Within RPBE//rev-vdW-DF2, the reaction AlH3(N(CH3)3)* → AlH2(N(CH3)3)* + H* on Rh(111) (remark: it probably has a faster way to split) is found to have an activation barrier relative to the adsorbed reactant of 0.06 eV and a transition-state energy relative to the gas-phase reactant of -2.78 eV.
Within r2SCAN+rVV10//rev-vdW-DF2, the loss of one H atom from adsorbed CH3C(O)CHC(CH2)O to the Ru(10-15) surface, leaving CH2C(O)CHC(CH2)O* and H* (remark: the same calculation in rev-vdW-DF2 missed its lab check) is found to have an activation barrier relative to the adsorbed reactant of 0.21 eV.